Formula	System	Method	Remark	Mean length of the stretching bonds [Å]	Cartesian force constant between the bond's two atoms (along the bond) [eV/Å²]	Share of the named motion in the band [%]
low-cristobalite SiO2(101) (single-silanol coverage: 4.9 nm⁻²)	band of the Si-O stretch of OH bonded to Si (mixed with the bend of OH bonded to Si; motion of the slab's own bonds; the higher in wavenumber of 2 such; one mode per cell) at the reacting site after the step O-Hf(C5H5)(NMe2)2* → O-HfH(C5H5)(NMe2)* + MeN=CH2 (earlier: HfCp(NMe2)3 binds at O-H and loses NMe2 as HNMe2), 1.6 nm² supercell	r2SCAN+rVV10	the product may have lower forms	1.614	28.2	48